Computed values

Ni3Ga2Si (space group P-3m1); r2SCAN; density: 8.24 g/cm³; energy above competing phases: 121 meV/atom; cohesive energy: 4.40 eV/atom; states at Fermi level: 0.31 per eV per atom
LiTaB3 (0001) (space group R-3m, No. 166); r²SCAN+rVV10; work function: 3.18 eV
CuAlF4 (space group P2_1/c, No. 14); r2SCAN; density: 3.63 g/cm³; energy above competing phases: 126 meV/atom; cohesive energy: 4.75 eV/atom
O1-nickel(IV) oxide; r²SCAN+U+rVV10; calculated least direct gap: 1.68 eV
RbTlLaYSe4 (space group P2/m, No. 10); r²SCAN+rVV10; formation energy: -1.84 eV/atom
NiPd3GeSb3 (space group Pm, No. 6); r2SCAN; shear modulus: 36 GPa; Young's modulus: 98 GPa
GaTaF6 (space group P4_2/mcm, No. 132); r²SCAN+rVV10; formation energy: -3.06 eV/atom
Os2FeSb (space group Fm-3m); r2SCAN; volume: 15.1 Å³/atom
GaTi2CO2 (space group R-3m); r2SCAN; density: 5.08 g/cm³; energy above competing phases: 112 meV/atom; cohesive energy: 6.15 eV/atom; states at Fermi level: 0.26 per eV per atom
Mn2Co8Ir10B (space group P-6m2, No. 187); r2SCAN; shear modulus: 90 GPa; Young's modulus: 241 GPa
germanium(IV) oxide (GeO2) (space group C2/c, No. 15); HSE06; calculated band gap: 5.18 eV; vs expt.: GeO2 (amorphous): optical gap 5.6 eV (absorption edge, fused glass)
ScTaFe4 (space group P-6m2, No. 187); r2SCAN; bulk modulus: 150 GPa